First-principles data

compound & space group & method & net moment [μB/atom] \\
\hline
tapiolite FeTa$_2$O$_6$ & - & r2SCAN+U & 0.00 \\
Ba$_2$YNi$_3$O$_7$ & Pmmm & r2SCAN+U & 0.00 \\